First-principles data

| compound | space group | theory | remark | elastic Debye temperature [K] |
|---|---|---|---|---|
| Sn3GeSi9C | Cm | r2SCAN | - | 439.6 |
| Ba4SrCaO6 | C2/m | MACE-MPA-0 (machine-learned potential) | - | 333.1 |
| Al3Cu2Sr4 | C2/m | r2SCAN | - | 238.1 |
| Zn3MgS2Te2 | Pm | PBEsol | - | 249.9 |
| GaAlFeTa6 | P-6 | SevenNet-l3i5 (machine-learned potential) | - | 238.1 |
| BaSrFe4Se8 | P4/m | SevenNet-0 (machine-learned potential) | not the ground state | 150.1 |
| Hg5CdSe6 | P31m | PET-OMAD-S+D3(BJ) (machine-learned potential) | - | 129.8 |
| WLi2NaO3F3 | R3 | PET-MAD-S 1.6 (machine-learned potential) | - | 391.8 |
| GaCo5BC | Imm2 | r2SCAN | doubtful | 515.2 |
| PdBaO3 | C2/m | PBEsol | - | 296.0 |
| Cu5Pd6Ta | Cmmm | PBEsol | - | 338.0 |
| BiSc2Te | C2/m | r2SCAN | - | 259.3 |
| PdIr | Fddd | r2SCAN | - | 364.8 |
| GaAlSc8Y2N12 | Cm | PBEsol | doubtful: it relaxed to a cell whose proportions differ from the given one's by over 8% | 770.7 |
| Ag3K3SbAs | R3m | HSE06 | - | 155.4 |
| IrNaS2 | P-3m1 | PBEsol | - | 315.8 |